Calculated properties

Formula  Symmetry  System  Method  Remark  Result
RuCoGaGe(110) surface  F-43m, No. 216  thickness t = 10.4 Å  DFT (PBEsol)  -  surface energy 1.34 J/m²
Pd3Cu  P63/mmc  (10-10) surface, 9.3 Å film  DFT-LDA  -  surface energy 1.89 J/m²
Ir2CoGa4  R-3m, No. 166  neutral Co-on-Ga antisite defect (CoGa) (13-fold site), relative to the pure elements, supercell of 28 atoms  PET-OMat-S (machine-learned potential)  -  formation energy 1.05 eV
BaCaF2  R-3m, No. 166  -  SOGGA  doubtful: it includes the strain energy of another functional's geometry  formation energy -2.87 eV per atom
CeCuOTe(100) surface  P4/nmm, No. 129  thickness t = 4.0 Å  HSE06 hybrid DFT  -  ionization potential 3.91 eV
orthorhombic GdInO3  -  -  DFT (PBEsol)  -  net magnetic moment 1.40 μB per atom
YSc3Ni4  R-3m, No. 166  -  r2SCAN meta-GGA  -  volume 16.6 Å³ per atom
Rb2PdH2  I4/mmm  (001) surface, 6.3 Å film  DFT (PBEsol)  -  surface energy 0.09 J/m²
WSTe  -  substitutional Nb on the W site (NbW) (6-fold site) in a sheet, 1-in-12 replacement  r²SCAN+D3(BJ)  -  substitution energy -1.13 eV
K3CuC4N4  R3c, No. 161  -  HSE06 hybrid DFT  -  lattice constant a 9.896 Å; lattice constant c 17.07 Å
Mo4ReS9Te  Cm, No. 8  -  DFT-LDA  doubtful: it includes the strain energy of another functional's geometry  formation energy -0.94 eV per atom
Ba2SrAu6(10-10) surface  P6/mmm, No. 191  thickness t = 7.1 Å  HSE06 hybrid DFT  doubtful  work function 3.04 eV